Calculated properties

* Nb14PdPt (Cmmm): r²SCAN DOS at the Fermi level 0.91 per eV per atom
* tetragonal La2 Pd2 Pt5 Sb1 (No. 127): r²SCAN DOS at the Fermi level 0.27 per eV per atom
* tetragonal As1 Bi2 Sc2 Sr2 (No. 139): r²SCAN+rVV10 DOS at the Fermi level 0.74 per eV per atom
* hexagonal B6 Ti2 V1 (No. 191): r²SCAN DOS at the Fermi level 0.27 per eV per atom
* tetragonal Al2 Au1 Ba1 Sn1 (No. 107): r²SCAN DOS at the Fermi level 0.32 per eV per atom
* FePd6Au (P4/mmm): r²SCAN DOS at the Fermi level 0.77 per eV per atom
* tetragonal Mn2 Rh1 Zr3 (No. 123): r²SCAN DOS at the Fermi level 0.88 per eV per atom
* rhombohedral Ni1 Rh2 Y4 (No. 166): r²SCAN DOS at the Fermi level 0.47 per eV per atom